Calculated properties

compound, system, functional, remark, ²⁹Si principal hyperfine coupling constant (smallest in magnitude) [MHz], ²⁹Si hyperfine parameter A2 (principal values ordered by magnitude) [MHz], largest-magnitude principal component of A(²⁹Si) [MHz]
4H-SiC, "complex of substitutional vanadium on the silicon site and a vacant carbon site, 4H polytype, charge +2, spin 1/2, on the hexagonal site of C and the quasi-cubic site of Si, about Cs symmetry, nucleus: Si with 3 C at 1.84 to 1.86 Å, 2.94 Å from the atom with the most spin", HSE06 hybrid DFT, the isotropic part lacks core polarization, 13.4, 14.1, 18.5